Simulation summary

- trigonal Ti3CN2 [#164]: rSCAN mean density of states in a window of roughly ±0.2 eV centred on EF 0.374 states/eV per atom
- monoclinic WP2 [#12], -1.5% biaxial strain parallel to (100): r²SCAN mean density of states in a window of roughly ±0.2 eV centred on EF 0.266 states/eV per atom, strain energy Es 8.732 meV atom⁻¹, direction-averaged in-plane stress σip (positive for tension) -6.450 GPa
- Si5CGe4 [I-4m2], +1.2% shear strain between [110] and [001]: LDA mean density of states in a window of roughly ±0.2 eV centred on EF 0.067 states/eV per atom
- tetragonal Ta3NbMo2 [#123]: PBEsol mean density of states in a window of roughly ±0.2 eV centred on EF 0.931 states/eV per atom, VRH shear modulus G 64.80 GPa, aggregate Young's modulus Y (VRH) 177.3 GPa, elastic tensor component C11 347.9 GPa, elastic tensor component C12 163.7 GPa, elastic tensor component C13 166.9 GPa
- FeB-type MnB [Pnma], +2% biaxial strain in the (100) plane, other dimensions held: HSE06 mean density of states in a window of roughly ±0.2 eV centred on EF 0.271 states/eV per atom, spin polarization near EF -30.93 %, largest single-site spin moment (m_max) 3.443 Bohr magnetons
- Sr3PdAl3Ge2 [P-62m], on the lattice of Ca3PdAl3Ge2: r2SCAN+SOC (remark: doubtful) mean density of states in a window of roughly ±0.2 eV centred on EF 0.383 states/eV per atom
- CuLi [Pm-3m]: HSE06 mean density of states in a window of roughly ±0.2 eV centred on EF 0.256 states/eV per atom
- hexagonal TaSi [#187]: PBEsol mean density of states in a window of roughly ±0.2 eV centred on EF 0.399 states/eV per atom, mean Fermi speed 6.675 10⁵ m/s, intraband plasma frequency ωp (isotropic average) 5.917 eV, free-carrier plasma energy in the ab plane 6.218 eV, Drude ħω_p (c-axis component) 5.261 eV, (ρλ)_avg over directions 11.28 10⁻¹⁶ Ω m²